Computed values

Task: estimate the r2SCAN+rVV10, averaged at 300 K result for RbSnBr3 in R3c.
Answer: mean hole effective mass m_h* 0.58 m0

Q: What does a calculation of effective masses (r2SCAN on HSE06's structure, without spin-orbit coupling) give for Ga2Si2O7 in C2/m?
A: The mean hole effective mass m_h* is 3.47 m0, the conduction-band density of states effective mass is 0.40 m0, the m*_e along the lightest axis is 0.38 m0, the largest principal value of the conduction-band effective mass tensor is 0.46 m0, the CB to CB+1 separation ΔE at the CBM k-point is 3.04 eV and the m*_DOS,h is 5.79 m0.

Q: What does r2SCAN+rVV10, averaged at 300 K give for KCaI3 in Pnma?
A: The mean hole effective mass m_h* is 2.08 m0.

Task: estimate the a calculation of effective masses (r2SCAN on HSE06's structure, without spin-orbit coupling) result for Zn3SeS2 in Cmc21.
Answer: mean hole effective mass m_h* 0.65 m0, conduction-band density of states effective mass 0.174 m0, m*_e along the lightest axis 0.163 m0, largest principal value of the conduction-band effective mass tensor 0.189 m0, CB to CB+1 separation ΔE at the CBM k-point 0.89 eV and m*_DOS,h 1.076 m0

Q: What does r2SCAN+rVV10, averaged at 300 K give for MgAl2S4 in P63mc?
A: The mean hole effective mass m_h* is 2.37 m0.

Q: What does r2SCAN+rVV10, averaged at 300 K give for W2SBr2 in Cmcm?
A: The mean hole effective mass m_h* is 0.58 m0.

Q: What does a calculation of effective masses (r2SCAN on HSE06+D3's structure, without spin-orbit coupling) give for ordered TeBr0.5Cl0.5 in C2/m?
A: The mean hole effective mass m_h* is 1.60 m0, the conduction-band density of states effective mass is 0.75 m0, the m*_e along the lightest axis is 0.17 m0, the largest principal value of the conduction-band effective mass tensor is 7.47 m0, the CB to CB+1 separation ΔE at the CBM k-point is 0.45 eV and the m*_DOS,h is 1.91 m0.

Q: What does a calculation of effective masses (r2SCAN on HSE06's structure, without spin-orbit coupling) give for TlCuO in Cmcm?
A: The mean hole effective mass m_h* is 1.566 m0, the conduction-band density of states effective mass is 0.437 m0, the m*_e along the lightest axis is 0.145 m0, the largest principal value of the conduction-band effective mass tensor is 0.753 m0, the CB to CB+1 separation ΔE at the CBM k-point is 2.04 eV and the m*_DOS,h is 4.92 m0.

Task: estimate the a calculation of effective masses (r2SCAN on HSE06's structure, without spin-orbit coupling) result for low-pressure Mg3BN3.
Answer: mean hole effective mass m_h* 3.25 m0, conduction-band density of states effective mass 0.36 m0, m*_e along the lightest axis 0.31 m0, largest principal value of the conduction-band effective mass tensor 0.50 m0, CB to CB+1 separation ΔE at the CBM k-point 0.55 eV and m*_DOS,h 6.71 m0

Q: What does a calculation of effective masses (r2SCAN on HSE06's structure, without spin-orbit coupling) give for ilmenite-type ZnSiO3 in R-3?
A: The mean hole effective mass m_h* is 3.37 m0, the conduction-band density of states effective mass is 0.37 m0, the m*_e along the lightest axis is 0.32 m0, the largest principal value of the conduction-band effective mass tensor is 0.41 m0, the CB to CB+1 separation ΔE at the CBM k-point is 3.27 eV and the m*_DOS,h is 12.93 m0.

Task: estimate the r2SCAN+rVV10, averaged at 300 K result for hexagonal GeSb2Te4 in R-3m.
Answer: mean hole effective mass m_h* 0.10 m0

Task: estimate the r2SCAN, averaged at 300 K result for SrAgP in P63/mmc.
Answer: mean hole effective mass m_h* 0.20 m0